{"formula": "Pb4S3Se", "sg": "Pmmm, No. 47", "case": "-2.4% biaxial strain parallel to (001)", "xc": "revTPSS", "remark": "doubtful: the gap is so narrow that the bands may be crossed or inverted", "calculated band gap [eV]": 0.02}
{"formula": "Al3InO6", "sg": "R3, No. 146", "case": "+2% biaxial (0001) strain at constant perpendicular cell length", "xc": "DFT (PBEsol)", "lowest optical phonon at the zone centre (negative if imaginary) [cm⁻¹]": 168.2, "mean electronic relative permittivity": 3.789, "long-wavelength refractive index (mean over directions)": 1.946, "birefringence (extraordinary less ordinary index)": -0.036}